Calculations on an ordered monolayer of the amine C6H7N (R-NH2 → RNH2*, R = phenyl) on bare Pd(111) (3.81 molecules per nm², 2 per cell) with rev-vdW-DF2 (remark: r2SCAN+rVV10's magnetism here may be an artefact) yield a mean number of bonds to the surface of 1 per molecule and a mean bond length from the molecule's N to the surface's Pd of 2.21 Å. Calculations on an ordered monolayer of the phosphonic acid C6H2F5O3P (R-PO(OH)2 → RPO3H* + ½ H2, R = pentafluorophenyl) on bare TiN(100) (3.2 molecules per nm², 2 per cell) with rev-vdW-DF2 yield a mean number of bonds to the surface of 2 per molecule and a mean bond length from the molecule's O to the surface's Ti of 2.10 Å. With rev-vdW-DF2, we obtain for an ordered monolayer of the phosphonic acid C2H7O3P (R-PO(OH)2 → RPO3H* + ½ H2, R = ethyl) on bare NiAl(110) (3.46 molecules per nm², 2 per cell) a mean number of bonds to the surface of 2 per molecule and a mean bond length from the molecule's O to the surface's Al of 1.90 Å. With rev-vdW-DF2, we obtain for an ordered monolayer of the amine C6H7N (R-NH2 → RNH2*, R = phenyl) on bare tetragonal SrTiO3(001), SrO-ended (coverage 3.3 molecules nm⁻², 1 per surface cell) a mean number of bonds to the surface of 2 per molecule, a bond length from the molecule's N to the surface's Sr of 2.82 Å and a bond length from the molecule's C to the surface's Sr of 3.25 Å. Calculations on an ordered monolayer of C6H6O (R-OH → RO* + H*, R = phenyl, H* on a surface anion) on bare (101)-oriented anatase TiO2 substrate (coverage 3.45 molecules nm⁻², 2 per surface cell) with rev-vdW-DF2 yield a mean number of bonds to the surface of 1 per molecule and a mean bond length from the molecule's O to the surface's Ti of 1.87 Å. Calculations on an ordered monolayer of the carboxylic acid C8H8O2 (R-COOH → RCOO* + ½ H2, R = benzyl) on clean Cu(111) (coverage 4.55 molecules nm⁻², 2 per surface cell) with rev-vdW-DF2 yield a mean number of bonds to the surface of 2 per molecule and a mean bond length from the molecule's O to the surface's Cu of 2.00 Å. Calculations on an ordered monolayer of the carboxylic acid C7HF5O2 (R-COOH → RCOO* + ½ H2, R = pentafluorophenyl) on bare W(110) (2.83 molecules per nm², 1 per cell) with rev-vdW-DF2 (remark: a carboxylate has bent over, and binds through its carbon too) yield a mean number of bonds to the surface of 6 per molecule, a mean bond length from the molecule's O to the surface's W of 2.19 Å and a mean bond length from the molecule's C to the surface's W of 2.51 Å. Calculations on an ordered monolayer of the sulfonic acid C6H6O3S (R-SO3H → RSO3* + ½ H2, R = phenyl) on clean Ru(0001) (coverage 4.54 molecules nm⁻², 2 per surface cell) with rev-vdW-DF2 yield a mean number of bonds to the surface of 3 per molecule and a mean bond length from the molecule's O to the surface's Ru of 2.20 Å. With rev-vdW-DF2, we obtain for an ordered monolayer of the thiol C6HF5S (R-SH → RS* + H*, R = pentafluorophenyl, H* on a surface anion) on bare w-ZnO(10-10) (coverage 2.39 molecules nm⁻², 2 per surface cell) a mean number of bonds to the surface of 2 per molecule and a mean bond length from the molecule's S to the surface's Zn of 2.43 Å. With rev-vdW-DF2, we obtain for an ordered monolayer of the carboxylic acid C7HF5O2 (R-COOH → RCOO* + H*, R = pentafluorophenyl, H* on a surface anion) on bare monoclinic HfO2(001) (1.9 molecules per nm², 1 per cell) (remark: the reference surface relaxed to a lower form) a mean number of bonds to the surface of 2 per molecule and a mean bond length from the molecule's O to the surface's Hf of 2.21 Å. Calculations on an ordered monolayer of the phosphonic acid C2H7O3P (R-PO(OH)2 → RPO3H* + ½ H2, R = ethyl) on clean Ni(111) (coverage 3.85 molecules nm⁻², 1 per surface cell) with rev-vdW-DF2 yield a mean number of bonds to the surface of 2 per molecule and a mean bond length from the molecule's O to the surface's Ni of 1.97 Å. With rev-vdW-DF2, we obtain for an ordered monolayer of C6H6O (R-OH → RO* + ½ H2, R = phenyl) on clean Rh(111) (coverage 4.02 molecules nm⁻², 2 per surface cell) (remark: a ring has leant over, and binds through its carbons) a mean number of bonds to the surface of 4 per molecule, a mean bond length from the molecule's O to the surface's Rh of 2.06 Å and a mean bond length from the molecule's C to the surface's Rh of 2.22 Å. With rev-vdW-DF2, we obtain for an ordered monolayer of the carboxylic acid C8H8O2 (R-COOH → RCOO* + ½ H2, R = benzyl) on clean Mo(110) (coverage 4.09 molecules nm⁻², 2 per surface cell) (remark: a carboxylate has bent over, and binds through its carbon too) a mean number of bonds to the surface of 6 per molecule, a mean bond length from the molecule's O to the surface's Mo of 2.18 Å and a mean bond length from the molecule's C to the surface's Mo of 2.43 Å. Calculations on an ordered monolayer of the phosphonic acid C6H7O3P (R-PO(OH)2 → RPO3* + H2, R = phenyl) on clean Al(111) (coverage 4.84 molecules nm⁻², 2 per surface cell) with rev-vdW-DF2 (remark: the molecules pull a cation off the surface, and may etch it) yield a mean number of bonds to the surface of 3 per molecule and a mean bond length from the molecule's O to the surface's Al of 1.80 Å.